Within r2SCAN, an ordered alloy formed by replacing 1 out of every 16 Ge atoms with In in Ge (No. 227) (Ge$_{15}$In (F-43m), uncharged cell, stretched in the [111] direction with all other strains free to relax) is found to have a shortest Ge-Ge distance (among the unstrained crystal's neighbours, at the highest stress) of 2.47 Å, a longest Ge-Ge distance (among the unstrained crystal's neighbours, at the highest stress) of 2.97 Å, a shortest Ge-In distance (among the unstrained crystal's neighbours, at the highest stress) of 2.71 Å and a longest Ge-In distance (among the unstrained crystal's neighbours, at the highest stress) of 2.77 Å.